Computed values

[r2SCAN with HSE06 band edges] Mg5CdS6 (space group C2/m), Li on Cd's site, in the growth that favours it most: E_form (E_F at midgap) = -0.59 eV
[r²SCAN] ullmannite-type IrSbS (100) surface, outermost layer SbS, subsurface Ir: displacement of surface sulfur atoms away from the middle of the slab = -0.12 Å, displacement of surface antimony atoms away from the middle of the slab = 0.06 Å
[PBE0] ferroelectric orthorhombic hafnium(IV) oxide, lanthanum–yttrium complex (La_Hf–Y_Hf) (remark: the host may rearrange around La_Hf–Y_Hf(+1); the host may rearrange around La_Hf(+1)): binding energy E_b for (La_Hf-Y_Hf)[+] from La_Hf[+] + Y_Hf[0] (> 0 is attractive) = 0.72 eV
[r2SCAN+U] nickel(II) niobate (100) surface (space group P42/mnm), outermost layer 3 O, subsurface NiNb2: computed E_gap at the surface = 2.34 eV